Calculated properties

Zr adatom on Al-terminated D023 Al3Zr(001), without reconstruction, thermodynamically most stable termination by RPBE + transition-state theory with r2SCAN vibrations (remark: the same calculation in r2SCAN missed its lab check on pure metals' adatoms; its lowest form is Zr on Al's site plus Al adatom; this ideal face wouldn't be stable in equilibrium) => log₁₀(D_d / cm² s⁻¹) at 300 °C -19.1, log10 of the mass-transfer surface diffusivity δ_s·D_s in cm^3/s at 100 °C, stoichiometric composition -47.0, log10 of the mass-transfer surface diffusivity δ_s·D_s in cm^3/s at 300 °C, stoichiometric composition -34.0, log10 of the mass-transfer surface diffusivity δ_s·D_s in cm^3/s at 400 °C, stoichiometric composition -30.5
NiSi2 [Fm-3m], Va_Si by RPBE + transition-state theory with r2SCAN vibrations (remark: the same calculation in r2SCAN missed its lab check on diffusion in compounds) => log10(D_defect / cm² s⁻¹) at 300 °C -12.1
the Cu vacancy on fcc Cu(210), ideal cut by RPBE + transition-state theory with r2SCAN vibrations (remark: the same calculation in r2SCAN missed its lab check on pure metals' adatoms; this ideal face wouldn't be stable in equilibrium) => lg D_defect (D in cm²/s, 300 °C, along [001]) -6.3
the Al adatom on Al-terminated L12 Al3Lu(110), ideal cut, lowest-energy termination by PBEsol + transition-state theory with r2SCAN vibrations (remark: the same calculation in r2SCAN missed its lab check on pure metals' adatoms; this ideal face wouldn't be stable in equilibrium) => log₁₀(D_⊥ / cm² s⁻¹) of the defect at 300 °C, perpendicular to [001] -8.0
Pt2Si [I4/mmm], Va_Si by r2SCAN + transition-state theory with r2SCAN vibrations (remark: this method missed its lab check on diffusion in compounds; a lower path may exist) => lg D of the migrating defect in the [001] direction (c axis), D in cm² s⁻¹, 300 °C -33.4
Al atom adsorbed on the Al termination of CsCl-type RuAl(111), without reconstruction, thermodynamically most stable termination by RPBE + transition-state theory with r2SCAN vibrations (remark: the same calculation in r2SCAN missed its lab check on pure metals' adatoms; this ideal face wouldn't be stable in equilibrium; uses lower magnetic states in which it wasn't relaxed) => log₁₀(D_d / cm² s⁻¹) at 300 °C -9.4
Al adatom on Al-terminated L12 Al3Sc(210), without reconstruction, thermodynamically most stable termination by r2SCAN + transition-state theory with r2SCAN vibrations (remark: this method missed its lab check on pure metals' adatoms; the barrier is too low for transition-state theory; this ideal face wouldn't be stable in equilibrium) => lg D_defect (D in cm²/s, 300 °C, along [001]) -3.7
missing silicon atom on the C40 NbSi2(11-20) surface terminated by a mixed niobium–silicon layer, without reconstruction, thermodynamically most stable termination by RPBE + transition-state theory with r2SCAN vibrations (remark: the same calculation in r2SCAN missed its lab check on pure metals' adatoms; its lowest form is Si vacancy plus Si on Nb's site plus Nb on Si's site; this ideal face wouldn't be stable in equilibrium) => lg D_defect (D in cm²/s, 300 °C, along [001]) -16.0, log10 of the surface mass-transport diffusivity δD (cm³/s) at 100 °C along [001], stoichiometric crystal -47.4, log10 of the surface mass-transport diffusivity δD (cm³/s) at 300 °C along [001], stoichiometric crystal -33.7, log10 of the surface mass-transport diffusivity δD (cm³/s) at 400 °C along [001], stoichiometric crystal -29.8
Al6Re [Cmcm], Al_i by RPBE + transition-state theory with r2SCAN vibrations (remark: the same calculation in r2SCAN missed its lab check on diffusion in compounds) => log10 of the defect diffusion coefficient along the a axis in cm²/s at 300 °C -7.0
HfSi2 [Cmcm], Hf vacancy by PBEsol + transition-state theory with r2SCAN vibrations (remark: the same calculation in r2SCAN missed its lab check on diffusion in compounds; a lower path may exist) => log₁₀ of the defect's own diffusivity parallel to b (cm²/s, not multiplied by defect concentration) at 300 °C -54.5
adatom of silicon on the Si–Ta-terminated (110) facet of Ta2Si in the CuAl2 structure, without reconstruction, thermodynamically most stable termination by RPBE + transition-state theory with r2SCAN vibrations (remark: the same calculation in r2SCAN missed its lab check on pure metals' adatoms; this ideal face wouldn't be stable in equilibrium) => log₁₀(D_⊥ / cm² s⁻¹) of the defect at 300 °C, perpendicular to [001] -10.3
missing aluminum atom on the D022 Al3V(101) surface terminated by aluminum, without reconstruction, thermodynamically most stable termination by RPBE + transition-state theory with r2SCAN vibrations (remark: the same calculation in r2SCAN missed its lab check on pure metals' adatoms; a lower form of the defect may exist; this ideal face wouldn't be stable in equilibrium) => lg D_defect (D in cm²/s, 300 °C, along [010]) -7.4, log10 of the surface mass-transport diffusivity δD (cm³/s) at 100 °C along [010], stoichiometric crystal -22.6, log10 of the surface mass-transport diffusivity δD (cm³/s) at 300 °C along [010], stoichiometric crystal -18.4, log10 of the surface mass-transport diffusivity δD (cm³/s) at 400 °C along [010], stoichiometric crystal -17.2